DFT results

Ta4RhFe3 (P4/mmm), strained +1.5% in shear between [100] and [001]
functional: r²SCAN
density of states within about 0.2 eV of the Fermi level: 0.788 states/eV per atom
spin polarisation near the Fermi level: 37.83 %
largest spin moment on one atom: 1.919 μB
energy relative to the unstrained cell: 0.771 meV/atom
shear stress: 1.061 GPa

YAu3O6 (C2/m)
functional: DD-PBE0
calculated smallest direct gap: 2.326 eV

aluminum arsenate (AlAsO4) (C2221)
functional: r²SCAN
hole mass (harmonic mean over directions): 2.684 m_e
shear modulus (Hill average): 24.98 GPa
Young's modulus (Hill average): 47.80 GPa
Poisson's ratio (Hill average): -0.043
longitudinal speed of sound in a polycrystal: 3.982 km/s

In2Sn2O5 (P-3m1)
functional: r2SCANh
calculated smallest direct gap: 1.057 eV

CH7N7O4 (Pc), at 2 GPa
functional: rVV10
mean electron mass: 3.58 electron masses

C12H14N2O2Te4 (P21/c)
functional: TM
calculated smallest direct gap: 0.734 eV

AgIn8 (I4/mmm), at 2 GPa
functional: r²SCAN
volume: 24.0 Å³ per atom

Au2HgGeTe2S2 (C2)
functional: r²SCAN
energy of formation: -0.12 eV per atom